TASK on r2SCAN+rVV10 geometries run on w-Al0.67Sc0.33N(0001) capacitor (Mo(110) electrodes, shorted, V = 0), 8 cation planes thick, ordered alloy with zigzag chains of the rarer cation, bcc Mo strained to fit the film, abrupt single-domain model, with Al in place of the metal of the electrode's first plane at its top interface, polarized toward the top interface (remark: not checked against measurements; an electrode reconstructed) finished: shift of the top interface's electron barrier from the unmodified interface's = -0.01 eV
LDA on r2SCAN+rVV10 geometries run on TiN/o-Hf0.5Zr0.5O2/TiN stack in short circuit ((001)-oriented Pca2_1 film, Ti-terminated (111) electrodes), 8 cation planes thick, ordered alloy, rock-salt TiN strained to the film, abrupt single-domain model, polarization relative to cubic fluorite, Al in place of the metal of the electrode's first plane at the top interface, polarized away from the top interface (remark: not checked against measurements; the film became distorted at an interface; the reference film became distorted at an interface) finished: shift of the top interface's electron barrier from the unmodified interface's = -0.14 eV
LDA on r2SCAN+rVV10 geometries run on w-Al0.67Sc0.33N(0001) capacitor (Pt(111) electrodes, shorted, V = 0), 8 cation planes, ordered alloy with zigzag minority-cation chains, fcc Pt in-plane strained to the film, abrupt interfaces and one domain, metal atoms of the top electrode's first plane replaced by Mo, polarization pointing out of the film at the top interface (remark: not checked against measurements; an electrode reconstructed) finished: shift of the top interface's electron barrier from the unmodified interface's = -0.67 eV
TASK on r2SCAN+rVV10 geometries run on a shorted capacitor of polar (Pca21) Hf0.5Zr0.5O2 (111) between Ru(0001) electrodes, 6 cation planes thick, ordered alloy, hcp Ru strained to fit the film, abrupt single-domain model, polarization counted from cubic fluorite, with Pt in place of the metal of the electrode's first plane at its top interface, polarized away from the top interface (remark: not checked against measurements) finished: shift of the top interface's electron barrier from the unmodified interface's = 0.60 eV